DFT results

Mo2CuAl5H [#25] by r2SCAN -> volume per atom 13.2 Å3/atom
Ba2LaTaO6 [#12] by r2SCAN -> volume per atom 16.2 Å3/atom